With r2SCAN meta-GGA, we obtain for LaMn6Ge6 (space group Cmmm) a density of 6.95 g/cm³, an energy above competing phases of 102 meV/atom, a cohesive energy of 3.83 eV/atom and a states at Fermi level of 0.35 per eV per atom.
With r2SCAN meta-GGA, we obtain for Sc2TiN3 (space group I4/mmm) a density of 4.65 g/cm³, an energy above competing phases of 22 meV/atom and a states at Fermi level of 0.23 per eV per atom.
With r2SCAN meta-GGA, we obtain for FeCo7 (space group Im-3m) a density of 8.79 g/cm³, an energy above competing phases of 4 meV/atom, a cohesive energy of 4.77 eV/atom and a states at Fermi level of 0.83 per eV per atom.
Calculations on Mn6Co5Ga (space group Cmmm) with r2SCAN meta-GGA yield a density of 7.82 g/cm³, an energy above competing phases of 26 meV/atom, a cohesive energy of 4.01 eV/atom and a states at Fermi level of 0.39 per eV per atom.
With r2SCAN+rVV10, we obtain for Ca2BiF (space group P21/c) a density of 4.94 g/cm³, an energy above competing phases of 17 meV/atom and a cohesive energy of 4.23 eV/atom.
Calculations on Fe2GaSi (space group Fm-3m) with r2SCAN meta-GGA yield a density of 7.89 g/cm³, an energy above competing phases of 172 meV/atom, a cohesive energy of 4.24 eV/atom and a states at Fermi level of 0.57 per eV per atom.
With r2SCAN meta-GGA, we obtain for Ti4CrGe3 (space group I4/mcm) a density of 6.23 g/cm³, an energy above competing phases of 21 meV/atom, a cohesive energy of 4.86 eV/atom and a states at Fermi level of 0.56 per eV per atom.
Calculations on SrCaPb (space group Pnma) with r2SCAN meta-GGA yield a density of 5.20 g/cm³, an energy above competing phases of -34 meV/atom and a cohesive energy of 3.00 eV/atom.
With r2SCAN+rVV10, we obtain for gallium sesquitelluride (space group Cc) a density of 5.56 g/cm³, an energy above competing phases of -4 meV/atom and a cohesive energy of 3.10 eV/atom. As measured, Ga2Te3 (F-43m) has a cohesive energy of 3.04 eV per atom (heats of formation). As measured, Ga2Te3 (cubic, F-43m) has a density of 5.57 g/cm³ (298 K).
With r2SCAN meta-GGA, we obtain for YFe2Al (space group P63/mmc) a density of 5.71 g/cm³, an energy above competing phases of 50 meV/atom, a cohesive energy of 4.45 eV/atom and a states at Fermi level of 0.74 per eV per atom.
With r2SCAN+rVV10, we obtain for ordered Mg0.5Zn0.5Te (space group Pmn21) a density of 4.67 g/cm³, an energy above competing phases of 15 meV/atom and a cohesive energy of 2.89 eV/atom.
Calculations on NiGeO2 (space group P21) with r2SCAN+U yield a density of 4.55 g/cm³ and an energy above competing phases of 328 meV/atom.
Calculations on SrS2 (space group I4/mcm) with r2SCAN meta-GGA yield a density of 3.49 g/cm³, an energy above competing phases of 22 meV/atom and a cohesive energy of 4.19 eV/atom.
Calculations on Ba2AuIn3 (space group Cm) with r2SCAN meta-GGA yield a density of 7.26 g/cm³, an energy above competing phases of 40 meV/atom, a cohesive energy of 3.10 eV/atom and a states at Fermi level of 0.64 per eV per atom.
Calculations on BiInSeS2 (space group P21/m) with r2SCAN meta-GGA yield a density of 5.75 g/cm³, an energy above competing phases of 42 meV/atom and a cohesive energy of 3.18 eV/atom.
Calculations on Cs2Th2Se5 (space group Cmce) with r2SCAN+rVV10 yield a density of 6.42 g/cm³, an energy above competing phases of -25 meV/atom and a cohesive energy of 5.00 eV/atom.
Calculations on WC-type vanadium(III) nitride (space group P-6m2) with r2SCAN meta-GGA yield a density of 6.36 g/cm³, an energy above competing phases of -188 meV/atom, a cohesive energy of 6.09 eV/atom and a states at Fermi level of 0.10 per eV per atom. As measured, VN (NaCl type, Fm-3m) has a cohesive energy of 6.24 eV per atom. As measured, VN (fcc, Fm-3m) has a density of 6.18 g/cm³ (from lattice parameter).
Calculations on CrN2 (space group P63/mmc) with r2SCAN meta-GGA yield a density of 5.69 g/cm³, an energy above competing phases of 240 meV/atom and a cohesive energy of 4.69 eV/atom.
Calculations on CrZr2S4 (space group C2/m) with r2SCAN meta-GGA yield a density of 4.45 g/cm³, an energy above competing phases of 8 meV/atom, a cohesive energy of 5.39 eV/atom and a states at Fermi level of 0.28 per eV per atom.
Calculations on K2NaGaAs2 (space group Ibam) with r2SCAN meta-GGA yield a density of 3.25 g/cm³, an energy above competing phases of -47 meV/atom and a cohesive energy of 2.54 eV/atom. Experiment gives K2NaGaAs2 (Ibam) a density of 3.25 g/cm³ (X-ray density).
With r2SCAN+U+rVV10, we obtain for VTcOF5·4H2O (space group P21) a density of 3.15 g/cm³ and an energy above competing phases of 22 meV/atom.
Calculations on MgBeSi2P4 (space group I-4) with r2SCAN+rVV10 yield a density of 2.37 g/cm³, an energy above competing phases of 54 meV/atom and a cohesive energy of 4.12 eV/atom.
With r2SCAN meta-GGA, we obtain for Nb4GaC2 (space group P63/mmc) a density of 7.68 g/cm³, an energy above competing phases of 73 meV/atom, a cohesive energy of 6.80 eV/atom and a states at Fermi level of 0.56 per eV per atom.
Calculations on HfZr5N4 (space group R-3m) with r2SCAN meta-GGA yield a density of 7.94 g/cm³, an energy above competing phases of 24 meV/atom, a cohesive energy of 6.99 eV/atom and a states at Fermi level of 0.39 per eV per atom.
With r2SCAN meta-GGA, we obtain for Ba4Sr2Y3Sb3O18 (space group P1) a density of 6.18 g/cm³, an energy above competing phases of 12 meV/atom and a cohesive energy of 5.68 eV/atom.
With r2SCAN meta-GGA, we obtain for Cs2KSbBr6 (space group Fm-3m) a density of 3.67 g/cm³, an energy above competing phases of 32 meV/atom and a cohesive energy of 2.79 eV/atom.
Calculations on alpha-MgH2 (space group P42/mnm) with r2SCAN meta-GGA yield a density of 1.45 g/cm³ and a cohesive energy of 2.39 eV/atom. When MgH2 (P42/mnm) is measured, the density is 1.4 g/cm³ and the cohesive energy is 2.274 eV per atom (298.15 K, atomisation enthalpy at 298 K).
Calculations on Bi2CuO4 (space group P4/ncc) with r2SCAN+U+rVV10 yield a density of 8.76 g/cm³ and an energy above competing phases of -27 meV/atom. Experiment gives Bi2CuO4 (P4/ncc) a density of 8.5 g/cm³ (kusachiite).
Calculations on SrO2 (space group Immm) with r2SCAN meta-GGA yield a density of 4.36 g/cm³, an energy above competing phases of 23 meV/atom and a cohesive energy of 4.57 eV/atom. Experiment gives SrO2 (I4/mmm) a density of 4.78 g/cm³.
With r2SCAN+rVV10, we obtain for CuC2N2H10Cl4 (space group P21/c) a density of 2.15 g/cm³, an energy above competing phases of 54 meV/atom and a cohesive energy of 3.59 eV/atom.
Calculations on A-lanthanum sesquioxide with r2SCAN meta-GGA yield a density of 6.58 g/cm³, an energy above competing phases of -446 meV/atom and a cohesive energy of 6.96 eV/atom. In the lab, it shows a density of 6.51 g/cm³ (hexagonal, X-ray) and a cohesive energy of 7.052 eV per atom (heats of formation).
With r2SCAN+rVV10, we obtain for dialuminum trisulfide (space group Imm2) a density of 2.33 g/cm³, an energy above competing phases of 24 meV/atom and a cohesive energy of 4.58 eV/atom. In the lab, Al2S3 (P61) shows a cohesive energy of 4.59 eV per atom (heats of formation). In the lab, Al2S3 (β, P63mc) shows a density of 2.47 g/cm³.